DFT results

dissociation of adsorbed NiF2 into adsorbed NiF and F on Ni/Si-terminated NiSi(010) (b < a < c setting); harmonic transition-state theory on rev-vdW-DF2 (remark: this method missed its lab check on barriers); log10(kf/s⁻¹) at 200 °C: 11.9; log10(kf/s⁻¹) at 300 °C: 12.0; log10(kf/s⁻¹) at 400 °C: 12.1; log10 of the backward rate constant in site⁻¹ s⁻¹ at 300 °C and unit coverages: -1.3
the reaction Ir(EtCp)(cod)* + O* → Ir(cyclo[CCH2CH2CHCHCH2CH2CH])(EtCp)* + OH* on Ir(211), cod: 1,5-cyclooctadiene; harmonic transition-state theory on RPBE//rev-vdW-DF2 (remark: an adsorbate's ring lies on the surface, and has nearly left its metal; the barrier may be far too high, as the path may not begin at the reactant's lowest pose); common logarithm of the rate constant of the forward reaction in s⁻¹ per site, at 200 °C and unit coverages: 1.7; common logarithm of the rate constant of the forward reaction in s⁻¹ per site, at 300 °C and unit coverages: 3.6; common logarithm of the rate constant of the forward reaction in s⁻¹ per site, at 400 °C and unit coverages: 5.0; log10 of the backward rate constant in site⁻¹ s⁻¹ at 300 °C and unit coverages: -11.1
elementary step CHCHCHCH* + * → CHCHCH* + CH* on Al-terminated Ni2Al3(10-11); harmonic transition-state theory on rev-vdW-DF2 (remark: this method missed its lab check on barriers); log10(kf/s⁻¹) at 200 °C: 4.6; log10(kf/s⁻¹) at 300 °C: 6.1; log10(kf/s⁻¹) at 400 °C: 7.2; log10 of the backward rate constant in site⁻¹ s⁻¹ at 300 °C and unit coverages: -6.6
reaction Sc(N(CH3)2)3* → Sc(CH3NCH2)(N(CH3)2)2* + H* on Al/Sc-terminated Al3Sc(111) precovered with 3.4 CH3CH(CH2)CH3 per nm², cell cross-section 2.03 nm^2; harmonic transition-state theory on rev-vdW-DF2 (remark: this method missed its lab check on clean surfaces' barriers; may be too fast, as any rise to the separated fragments isn't counted); log10(kf/s⁻¹) at 200 °C: -5.3; log10(kf/s⁻¹) at 300 °C: -2.7; log10(kf/s⁻¹) at 400 °C: -0.9; log10 of the probability of reaction per impinging gas molecule at 300 °C, provided the layer does not block it: -13.7
N<sub>2</sub>H<sub>4</sub>* dissociation to NH<sub>2</sub>NH* + H* on N(CH<sub>3</sub>)<sub>2</sub>/Mo(321) with 3.6 N(CH<sub>3</sub>)<sub>2</sub> species/nm², surface cell area 1.11 nm²; harmonic transition-state theory on rev-vdW-DF2 (remark: this method missed its lab check on clean surfaces' barriers); log10(kf/s⁻¹) at 200 °C: 9.5; log10(kf/s⁻¹) at 300 °C: 10.1; log10(kf/s⁻¹) at 400 °C: 10.6; log10 of the backward rate constant in site⁻¹ s⁻¹ at 300 °C and unit coverages: -3.2
N2H4 + CH3O → CH3OH + NH2NH reaction with all species adsorbed on Hf/N-terminated HfN(100); harmonic transition-state theory on optB88-vdW//rev-vdW-DF2 (remark: the same calculation in rev-vdW-DF2 missed its lab check on barriers; a lower minimum lies just before the saddle); common logarithm of the rate constant of the forward reaction in s⁻¹ per site, at 200 °C and unit coverages: 5.4; common logarithm of the rate constant of the forward reaction in s⁻¹ per site, at 300 °C and unit coverages: 6.6; common logarithm of the rate constant of the forward reaction in s⁻¹ per site, at 400 °C and unit coverages: 7.4
reaction SiH3CH3* → CH3* + SiH3* on Si-terminated CoSi2(111) whose surface already holds 6.3 CH2CHCH2 per nm², cell cross-section 1.12 nm^2; harmonic transition-state theory on optB88-vdW//rev-vdW-DF2 (remark: the same calculation in rev-vdW-DF2 missed its lab check on clean surfaces' barriers; the surface itself rearranges; the barrier may be too high, as the path starts above the reactants' lowest state; a structure isn't fully relaxed; the layer rearranges into a higher form than its reference, and a lower one may exist; the search may have missed a lower arrangement of the layer; the barrier may be too low, as DFT didn't follow the whole path); log10(kf/s⁻¹) at 200 °C: -23.5; log10(kf/s⁻¹) at 300 °C: -17.4; log10(kf/s⁻¹) at 400 °C: -13.1
Si2Cl6* dissociation to SiCl2SiCl3* and Cl* on CH3CH(CH3)O-precovered (3.7 nm⁻²), Si-terminated C54-TiSi2(111), cell cross-section 1.36 nm^2; harmonic transition-state theory on r2SCAN+rVV10//rev-vdW-DF2 (remark: the same calculation in rev-vdW-DF2 missed its lab check on clean surfaces' barriers; the surface itself rearranges; the barrier may be too low, as DFT didn't follow the whole path; may be too fast, as any rise to the separated fragments isn't counted); log10(kf/s⁻¹) at 200 °C: 1.8; log10(kf/s⁻¹) at 300 °C: 3.9; log10(kf/s⁻¹) at 400 °C: 5.3; log10 of the probability of reaction per impinging gas molecule at 300 °C, provided the layer does not block it: -8.5